DFT results

Q: What does HSE06@PBE give for F replacing O (F_O) in GeN2OSi (space group Cc) (1 in 6)?
A: The calculated widest band gap in the vicinity of the Fermi level is 2.134 eV, the calculated occupied-unoccupied gap is 1.671 eV, the total spin magnetic moment of the cell is 1 Bohr magnetons and the maximum local spin moment is 0.218 Bohr magnetons.

Task: estimate the PBE0@PBE result for ordered W0.5Mo0.5S1.5Se0.5 (space group P3m1).
Answer: calculated widest band gap in the vicinity of the Fermi level 2.060 eV and calculated occupied-unoccupied gap 2.060 eV